formula, space group, case, functional, remark, result
N on O's site with added H near the interface of amorphous SiO2 on amorphous InGaZnO4, -, 6.5 Å into the amorphous InGaZnO4 from interface 1, HISS, one site in one model; a metastable level in HSE06; the passivant doesn't stay bonded at the defect; includes a wider rearrangement of the stack; an unsure charge correction; the same calculation in HSE06 missed its lab check, transition level above valence band of amorphous InGaZnO4 (+2/+1) 2.53 eV
"hexafluoroacetylacetone (enol) adsorbed on fluorinated rutile TiO2(110), with 5.2 terminal F and 5.2 bridging F per nm²", -, "coverage 0.87 per nm², intact", HSE06-D3//r2SCAN+rVV10, "not checked against measurements; depends on the slab's thickness; the surface is metastable, as it has a lower form", adsorption energy (negative if bound) -0.53 eV
sublimation 1/2 Os2(C5Me5)2H4(s) → OsC10H17(g), -, "molecular crystal, space group P2/c, 2 formula units per primitive cell", rev-vdW-DF2, this method missed its lab check on differences between like compounds; this functional's sublimation energies depend on the pseudopotentials, static sublimation energy (no vibrations) 324.8 kJ/mol; sublimation enthalpy at 298 K 318.2 kJ/mol
alpha-Al2O3, R-3c, "F on O's site next to N on O's site, charge -1, spin 1/2, about C1 symmetry", r2SCAN on HSE06 geometries, this charge is never the stable one, net spin on all the Al atoms 0.51 electrons; net spin on all the F atoms 0.14 electrons; net spin on all the N atoms 0.02 electrons; net spin on all the O atoms 0.33 electrons
"amorphous mixed oxide of indium, gallium and zinc in the atomic proportions 2:1:2", -, "In atom (bonded to 6 O; 3.24 Å from the defect) at interstitial H (charge -1; as H on metal; nearest metals Zn at 1.7 Å, Zn at 1.8 Å, In at 3.0 Å, Ga at 3.0 Å and In at 3.2 Å)", HSE06 on r2SCAN geometries, "such values missed their lab check, which had only other elements; a learned potential made the glass; usually not the lowest form at this charge", quadrupole coupling C_Q of ¹¹⁵In -204 MHz
amorphous oxide of In and Zn in the atomic ratio 1:5, -, "O atom (bonded to 4 Zn; 3.29 Å from the defect) at an O vacancy with one H 3.5 Å away (charge -1; as H on metal; the missing O was bonded to 1 In and 3 Zn; the metals nearest to the vacant site are In at 1.6 Å, Zn at 1.9 Å, Zn at 2.6 Å, Zn at 2.6 Å and Zn at 3.0 Å)", HSE06 on r2SCAN geometries, "such values missed their lab check; a learned potential made the glass; metals trap two of the electrons, and in HSE06 such forms are almost never as stable as charge +1; includes a lasting rearrangement of the glass", quadrupole coupling C_Q of ¹⁷O 1.52 MHz
phosphorus vacancy in the vicinity of the interface between a pseudomorphic In0.5Ga0.5As layer and InP(001), -, "5.2 Å into the InP from interface 1, at a site bonded to 4 In", HSE06 hybrid DFT, one site in one model; one charge is only metastable; this method missed its lab check, vertical level above valence band of In0.5Ga0.5As (charge +2 to +1) 0.23 eV; relaxation energy after the vertical transition (charge +2 to +1) 0.67 eV; mass-weighted displacement ΔQ between the charge states (+2/+1) 11.8 amu^½ Å
rutile germania, -, "S_i center, in the lowest form on its migration path", HSE06 hybrid DFT, a rival form or path lies close; not checked against measurements, "relaxation volume (charge +2, Fermi level at the valence band top) 20.2 Å³; relaxation volume (charge +2, Fermi level at the conduction band bottom) 37.1 Å³"
rhodium silicide, P213, "freestanding [111]-oriented nanowire, 1.3 nm in diameter,, 84 atoms per repeat, as Rh42Si42", r2SCAN meta-GGA, -, share of the bulk's bonds lost in the ideal cut (bonds of up to 2.98 Å) 20 %; share of undercoordinated atoms in the ideal cut 61 %
outward S diffusion at Ti5Si3(0001) (Si/Ti termination), -, "2.1 S atoms/nm², from its most stable site 2.15 to 4.3 Å deep to that up to 2.15 Å deep", r2SCAN+rVV10 on rescaled rev-vdW-DF2 geometries, not checked against measurements; the slab may have a lower magnetic state, overall barrier (without zero-point energy) 3.94 eV
"amorphous mixed oxide of indium, gallium and zinc in the atomic proportions 3:2:1", -, "In atom (bonded to 5 O at 2.11 to 2.27 Å), defect-free, quenched sample 7", HSE06 on r2SCAN geometries, "such values missed their lab check, which had only other elements; a learned potential made the glass", quadrupole coupling C_Q of ¹¹⁵In 182 MHz
adsorbate-free InAs(110), -, "reaction H2S → SH* + H* (dissociative adsorption), 1.57 nm² cell", HSE06-D3(BJ)//r2SCAN+rVV10, r2SCAN+rVV10 missed its lab check on barriers, activation barrier (from the adsorbed state) 0.99 eV; transition-state energy (relative to the separated reactants) 0.11 eV; reverse barrier (from an intermediate) 0.23 eV